| crystal | space group | system | functional | remark | Hf-177 isotropic HFCC [MHz] | ¹⁷⁷Hf anisotropic hyperfine parameter b (A∥ = a + 2b) [MHz] |
|---|---|---|---|---|---|---|
| monoclinic HfO2 | P21/c | C on O's site next to Ta on Hf's site, charge 0, spin 1/2, on the O site with 4 Hf at a mean 2.20 Å, about C1 symmetry, nucleus: Hf with 6 O at 2.03 to 2.29 Å and 1 C at 2.25 Å, 2.25 Å from the atom with the most spin | DD-PBE0 on HSE06 geometries | hardly checked against measurements for such a metal; this charge is never the stable one; the isotropic part lacks core polarization | 33.1 | 4.91 |